{"compound": "InGaMgO4", "space_group": "R3m", "system": "(11-20) surface, 5.1 Å film", "method": "LDA", "IP [eV]": 6.00}
{"compound": "Zr3CN2", "space_group": "P-3m1, trigonal", "method": "PET-MAD-S 1.6 (machine-learned potential)", "E_f [eV atom⁻¹]": -1.72}
{"compound": "LiZrSiAs", "space_group": "P4/nmm, tetragonal", "system": "(100) surface plane, 3.6 Å film", "method": "PBEsol", "remark": "doubtful", "average DOS within approximately ±0.2 eV of the Fermi level [states/eV per atom]": 0.392}
{"compound": "B2 AlNi", "system": "(110) surface plane, 8.0 Å film", "method": "PBE", "remark": "doubtful: the k-mesh, or the interpolation on it, may be too coarse", "average DOS within approximately ±0.2 eV of the Fermi level [states/eV per atom]": 0.520}